magnesium oxide, H–H defect pair (Hᵢ–Hᵢ), charge 0, C3v symmetry, local vibrational mode: the highest of 4, mainly a stretch of H-H / DFT-r2SCAN (remark: the structure may be metastable in r2SCAN; the structure changed as it relaxed) / fraction of the mode's kinetic energy on one of the two H atoms of the defect 0.67 / modal KE fraction on the other defect H 0.33 / vibration angle from a ⟨111⟩ direction for one of the two defect H atoms 0 degrees
amorphous multicomponent oxide with In, Ga and Zn cations in a mole ratio of 1:3:6, Zn atom (bonded to 4 O; 2.45 Å from the defect) at interstitial H (charge -1; as a hydroxyl; nearest metals Zn at 2.4 Å, Zn at 2.7 Å, In at 2.7 Å, In at 2.7 Å and In at 2.8 Å) / LAK on r2SCAN geometries (remark: such values missed their lab check; a learned potential made the glass; metals trap two of the electrons, and in HSE06 such forms are almost never as stable as charge +1; includes a lasting rearrangement of the glass; the sign means little, as η is near 1) / ⁶⁷Zn NQCC (C_Q) 20.9 MHz
lanthanum–tantalum neutral-atom pair in isolation, lowest electronic state found, spin-unrestricted / scalar-relativistic r2SCAN / mean-square total spin ⟨S²⟩ at a distance of 1.5 Å 1.01 / mean-square total spin ⟨S²⟩ at a distance of 1.6 Å 1.01 / mean-square total spin ⟨S²⟩ at a distance of 1.8 Å 1.01 / mean-square total spin ⟨S²⟩ at a distance of 2 Å 2.03 / mean-square total spin ⟨S²⟩ at a distance of 2.2 Å 2.05
silicon, Al-vacancy complex (Va_{Si}–Al_{Si}), net spin 2 μB at charge -1 and 1 μB at charge -2 / HISS (remark: the spin is unsure; it has rearranged away from the named sites) / generalized coordinate change ΔQ, charge states -1/-2 5.37 amu^½ Å / peak atomic displacement for the -1/-2 charge-state pair 0.93 angstrom
Sr₂Rh intermetallic (No. 225), r2SCAN structure / r2SCAN+SOC + Boltzmann transport with a constant mean free path (remark: the same calculation in r2SCAN missed its lab check; the lattice has imaginary phonons at 295 K in one or more functionals) / ordinary low-field Hall coefficient RH at 295 K (negative for electrons) -1.04 ×10⁻¹⁰ m³/C
dissociation of adsorbed cyclo[CCCH₂CH₂CCCH₂CH] into cyclo[CCCH₂CHCCCHCH₂]* and H* on Rh(211) / RPBE//rev-vdW-DF2 (remark: not checked against measurements) / reaction energy for separately adsorbed reactants and products 0.06 eV
aqueous cleavage of the Si-Si bond of SiH(NH2)2-SiH3 (a cluster model of silicon-rich nitride) by HF2⁻, 3 further explicit waters, etchant at 1 mol/L, associative path / B3LYP-D4/C-PCM (remark: this method missed its lab check; probably overstates the barrier, as another protonated group would leave first) / Gibbs free energy rise ΔG (25 °C, between the two barrier-defining points of ωB97M-V) 68.1 kJ mol⁻¹
bare W(110), reaction Ru(EtCp)2 → C14H17Ru* + H* (by C-H scission; Ru(EtCp)2 = bis(ethylcyclopentadienyl)ruthenium) at a full inhibitor layer of pyridine (bound by pyridine → C5H4N* + ½ H2; 4.7 per nm²), 1.48 nm² cell / rev-vdW-DF2//r2SCAN+rVV10 (remark: not checked against measurements; the inhibitors move aside, over an unknown barrier) / transition-state energy referenced to the reactants at infinite separation 1.62 eV / reaction barrier from the adsorbed state 2.27 eV / increase in TS energy caused by the inhibitor, relative to the uninhibited surface, each at its best site 5.08 eV / reaction energy from the separated reactants to the adsorbed products 0.93 eV
bare monoclinic HfO2(-111), ordered monolayer of the carboxylic acid C13H10O2 (R-COOH → RCOO* + H*, R = biphenyl-4-yl, H* on a surface anion), 4.58 molecules per nm², 2 per cell / optB88-vdW on rev-vdW-DF2 geometries (remark: this kind of calculation missed its lab check; such changes were mostly too negative) / work function shift ΔΦ on coating (vacuum-level step, excluding band bending) -2.14 eV
substrate-free ZrO₂ film with a thickness of 6 cation layers, cut parallel to the (010) plane of the polar Pca21 crystal, polar axis c, with 3 H2O taken up on each face per 27 Å² cell / r2SCAN+rVV10 (remark: this method missed its lab check) / surface formation energy (mean of both faces, relative to the crystal and free H2O at 0 K) -0.54 J m⁻² / ΔE_ads per H₂O vs. the bare slab (exothermic if negative) -1.469 eV
the gas-phase ion-pair formation e⁻ + MoF2(NH2) → MoF2⁺ + NH2⁻ + e⁻ / CCSD(T)//ωB97X-D3(BJ) (remark: not checked against measurements) / Eth (thermochemical, 0 K) 11.89 eV
an isolated pair of neutral C and Xe atoms, lowest electronic state found, head-on collision, by centre-of-mass energy / scalar-relativistic LDA (remark: not checked against measurements) / distance of closest approach at 1000 eV 0.4388 angstrom / distance of closest approach at 3000 eV 0.2771 angstrom